First-principles data

formula, space group, system, measured, functional, remark, K0 [GPa]
Ba2Ir3Pt, R-3m, -, -, r²SCAN, -, 137
SiGeS₄, "P3̄m1, No. 164", superlattice with 1/1 periodicity, -, PET-OMAD-S+D3(BJ) (machine-learned potential), -, 55
intermetallic Co₃Cu, "Imm2, No. 44", -, -, MACE-MPA-0 (machine-learned potential), -, 179
LiCoIrSi, P3m1, 3 + 3 superlattice, -, SevenNet-0 (machine-learned potential), -, 197
intermetallic Mn₃Co, "Pmmn, No. 59", -, -, PET-OMat-S (machine-learned potential), -, 162
MgO (magnesium oxide), "Fm3̄m, No. 225", -, "bulk modulus = 160 GPa (periclase, isothermal)", PBEsol0, -, 179
ZrTa₂NiSi₄ (zirconium tantalum nickel silicide), "Pm, No. 6", -, -, SevenNet-0 (machine-learned potential), -, 145
intermetallic BaMgCoGa₂, "P4/mmm, No. 123", -, -, MACE-MPA-0 (machine-learned potential), -, 57
Sr2H2O2ClBr, P3m1, -, -, MACE-MPA-0 (machine-learned potential), -, 34
intermetallic LaYIr₂Zn, "Pmmm, No. 47", superlattice with 1/1 periodicity, -, SevenNet-0 (machine-learned potential), -, 106
intermetallic TiPt₄, "R3̄m, No. 166", -, -, SevenNet-0 (machine-learned potential), -, 155
intermetallic SrCaAu₂Bi₂, "P3m1, No. 156", superlattice with 1/1 periodicity, -, SevenNet-0 (machine-learned potential), -, 39
YScN₂ (yttrium scandium nitride), "P4/mmm, No. 123", superlattice with 1/1 periodicity, -, WC, -, 186
intermetallic RhAuCd₂In₂, "P4mm, No. 99", superlattice with 1/1 periodicity, -, PET-MAD-S 1.6 (machine-learned potential), -, 76
Mg₂HgAs₂ (magnesium mercury arsenide), "P3m1, No. 156", -, -, GGA-PBEsol, -, 59
Lu₂TaNbO₈ (lutetium tantalum niobium oxide), "C2, No. 5", superlattice with 1/1 periodicity, -, GGA-PBEsol, -, 168
Mg2TiVIr2Zn2, Pmn21, 2 + 2 superlattice, -, DFT-LDA, -, 167
intermetallic Ni₂MnFe, "Pmma, No. 51", superlattice with 2/2 periodicity, -, GGA-PBEsol, not the ground state, 218
intermetallic NiAl₂, "Fm3̄m, No. 225", -, -, MACE-MPA-0 (machine-learned potential), -, 108
LaYIr₂AlGa₂, "Cm, No. 8", superlattice with 1/1 periodicity, -, MACE-MPA-0 (machine-learned potential), -, 96
YbPtPb2, P4/mmm, -, -, rVV10+SOC, -, 63
intermetallic MnRh₅, "Cmmm, No. 65", -, -, MACE-MPA-0 (machine-learned potential), -, 236
intermetallic SrCaAgMg, "P1̄, No. 2", superlattice with 2/2 periodicity, -, PET-MAD-S 1.6 (machine-learned potential), doubtful: it relaxed to a cell whose proportions differ from the given one's by over 8%, 25
BaCa₂Zn₂CdIn, "R3m, No. 160", superlattice with 1/1 periodicity, -, PET-MAD-S 1.6 (machine-learned potential), -, 30
intermetallic Ni₂Pd₃Au, "Cmmm, No. 65", -, -, EAM (force field), -, 166
MgSiAsP, "P4̄, No. 81", superlattice with 2/2 periodicity, -, PET-MAD-S 1.6 (machine-learned potential), -, 66
IrRuO₄ (iridium ruthenium oxide), "P2₁/c, No. 14", superlattice with 1/1 periodicity, -, SevenNet-l3i5 (machine-learned potential), -, 279
intermetallic Li₂Au₂Ni, "P4/mmm, No. 123", superlattice with 1/1 periodicity, -, SevenNet-l3i5 (machine-learned potential), -, 68
β-mercury sulfide, "F4̄3m, No. 216", -, "HgS (cinnabar, P3121): bulk modulus = 19.4 GPa (diamond-anvil powder XRD)", r²SCAN, -, 58
intermetallic Sr₂AlInSn₃, "Cm, No. 8", superlattice with 1/1 periodicity, -, SevenNet-l3i5 (machine-learned potential), -, 25
InAl₂NAs₂, "P3m1, No. 156", -, -, PET-MAD-S 1.6 (machine-learned potential), -, 82
intermetallic HfTiCr₄, "F4̄3m, No. 216", superlattice with 1/1 periodicity, -, HSE, -, 221